First-principles data

Al2CoSO8 (space group Cmmm, No. 65), -1.6% (001) biaxial strain / PET-OMat-S (machine-learned potential) / strain-induced change in total energy: 5.603 meV atom⁻¹ / mean in-plane stress σ∥ (positive = tensile): -6.633 GPa
antiperovskite Ba3SnO (space group Pm-3m), -3% biaxial strain in the (001) plane / BLYP / strain-induced change in total energy: 15.09 meV atom⁻¹ / mean in-plane stress σ∥ (positive = tensile): -2.397 GPa
orthorhombic barium metasilicate, +2.4% (001) biaxial strain / PBEsol (remark: doubtful: two programs disagree under PBEsol) / strain-induced change in total energy: 6.638 meV atom⁻¹
ZrSc2Cd (space group P4/mmm, No. 123), +2.25% (001) biaxial strain / N12 (remark: doubtful) / strain-induced change in total energy: 4.327 meV atom⁻¹
tetragonal copper cadmium germanium selenide, uniaxial strain ∥ [110]: +1.2% / SOGGA / strain-induced change in total energy: 0.654 meV atom⁻¹ / uniaxial stress (tension positive): 0.818 GPa
SmIr3B (space group Pm-3m), +1.5% biaxial strain in the (001) plane / PET-OMat-S (machine-learned potential) / strain-induced change in total energy: 8.580 meV atom⁻¹ / mean in-plane stress σ∥ (positive = tensile): 5.760 GPa
In6P3AsSb2 (space group P3m1, No. 156), uniaxial strain ∥ [0001]: +2% / PBEsol / strain-induced change in total energy: 3.129 meV atom⁻¹ / uniaxial stress (tension positive): 1.758 GPa
Au2InGa2 (space group P63/mmc), +3% uniaxial strain along [0001], other dimensions held / CHGNet 0.3.0 (machine-learned potential) / strain-induced change in total energy: 3.410 meV atom⁻¹ / uniaxial stress (tension positive): 1.510 GPa